First-principles data

Li<sub>2</sub>GaAlTe<sub>4</sub> (space group I-4) by r²SCAN+rVV10 shifted to the HSE06 gap => n<sub>o</sub>(589 nm) 2.71, n<sub>c</sub>(589 nm) 2.75
Rb<sub>4</sub>AgBr<sub>5</sub> (space group I4) by r²SCAN+rVV10 => nearest-neighbour Ag–Br distance 2.78 angstrom, nearest-neighbour Rb–Br distance 3.27 angstrom
Sr<sub>2</sub>BiFeO<sub>6</sub> (space group P2<sub>1</sub>/c) by r²SCAN+U => average electron effective mass 0.65 m_e
Ba<sub>3</sub>TaAs<sub>4</sub> (space group Pnma) by r²SCAN+rVV10 => Ba 5p orbital occupancy per atom 6.0, barium 5p band centre (filled states only, Fermi level at zero) -13.52 eV, Ta 5d orbital occupancy per atom 4.0, tantalum 5d band centre (filled states only, Fermi level at zero) -2.36 eV, As 4s orbital occupancy per atom 1.7, arsenic 4s band centre (filled states only, Fermi level at zero) -10.12 eV
Sr<sub>6</sub>I<sub>7</sub>Br<sub>5</sub> (space group Amm2) by r²SCAN+rVV10 => V/N 44 Å³/atom
KNaCe2Br8 (space group P2/m) by r²SCAN+U => nearest-neighbour Ce–Br distance 2.86 angstrom, nearest-neighbour Na–Br distance 2.94 angstrom, nearest-neighbour K–Br distance 3.19 angstrom
Sc<sub>2</sub>Te<sub>3</sub> (space group C2/m) by DFT-HSE06 => theoretical direct band gap 1.54 eV, theoretical SOC-corrected band gap 0.22 eV, theoretical lowest direct energy gap with spin–orbit effects 1.22 eV
VO(OH)2 (space group C2/c) by r²SCAN+U+rVV10 => ⟨μ<sub>spin</sub>(V)⟩ including induced moments 1 Bohr magnetons
RbCoSbF6 (space group P3) by DFT-HSE06 => theoretical VBM–CBM gap 4.8 eV
Mg<sub>2</sub>Au<sub>4</sub>ZnGe (space group R-3m) by DFT-r2SCAN => dip position in the reflection spectrum 740 nm, dip reflectivity R<sub>dip</sub> 71 %
Ca4RhIr (space group C2/c) by DFT-r2SCAN => Ca 3d projected DOS at the Fermi level (states/eV per Ca atom) 0.24, Rh 4d projected DOS at the Fermi level (states/eV per Rh atom) 0.25, Ir 5d projected DOS at the Fermi level (states/eV per Ir atom) 0.19
La<sub>2</sub>Ni<sub>3</sub>AlGe<sub>4</sub> (space group P-4m2) by DFT-r2SCAN => magnitude of the Al quadrupole coupling constant 4.42 MHz, highest-frequency Al NQR line 1.33 MHz
Pd<sub>4</sub>Pt<sub>5</sub>Ga<sub>4</sub> (space group I4/m) by DFT-r2SCAN => formation energy from the elements -0.6 eV per atom
Sc<sub>2</sub>Nb<sub>4</sub>Sn<sub>3</sub>C<sub>3</sub> (space group C2/c) by DFT-r2SCAN => formation energy from the elements -0.6 eV per atom
Pt<sub>2</sub>Al (space group Pnma) by DFT-r2SCAN => resistivity × MFP, worst axis 24.2 ×10⁻¹⁶ Ω m²
LaAgTe2 (space group Amm2) by r²SCAN+rVV10 => nearest-neighbour Ag–Te distance 2.71 angstrom, nearest-neighbour La–Te distance 3.20 angstrom
C<sub>9</sub>H<sub>9</sub>N<sub>3</sub>O<sub>2</sub>S<sub>2</sub> (space group P-1) by r²SCAN+rVV10 => E above hull 266 meV atom⁻¹, cohesive energy per atom 4.79 eV per atom, mass density 1.67 g/cm^3
La2Pd3Ga (space group Fmmm) by DFT-r2SCAN => DOS at the Fermi level 0.62 per eV per atom
ScRhSi<sub>3</sub> (space group Cmmm) by DFT-r2SCAN => nearest-neighbour Rh–Si distance 2.29 angstrom, nearest-neighbour Sc–Si distance 2.95 angstrom
Y<sub>2</sub>Co<sub>3</sub>NiAs<sub>4</sub> (space group P-4m2) by DFT-r2SCAN => average volume of yttrium atoms by Bader partitioning 14.7 Å3, average volume of cobalt atoms by Bader partitioning 12.9 Å3, average volume of nickel atoms by Bader partitioning 13.5 Å3, average volume of arsenic atoms by Bader partitioning 18.6 Å3
Co<sub>4</sub>Ni<sub>2</sub>Ir<sub>3</sub> (space group C2/m) by DFT-r2SCAN => resistivity × MFP, worst axis 11.1 ×10⁻¹⁶ Ω m², current spin polarisation P 6 %
ZnPdTeO6 (space group P-31c) by DFT-r2SCAN => average volume of zinc atoms by Bader partitioning 9.2 Å3, average volume of palladium atoms by Bader partitioning 10.7 Å3, average volume of tellurium atoms by Bader partitioning 8.6 Å3, average volume of oxygen atoms by Bader partitioning 12.0 Å3
AgCrO2F2 (space group P21/m) by r²SCAN+U => shear modulus 22.6 GPa, Young's modulus E 61.7 GPa, Poisson's ratio σ 0.36, mass density 5.11 g/cm^3, bulk modulus under hydrostatic loading 70.5 GPa, universal anisotropy factor A<sub>U</sub> 2.1
Ba<sub>6</sub>Ru<sub>3</sub>O<sub>12</sub>Cl<sub>2</sub> (space group P-3m1) by DFT-r2SCAN => E above hull 11 meV atom⁻¹, cohesive energy per atom 5.27 eV per atom, mass density 5.21 g/cm^3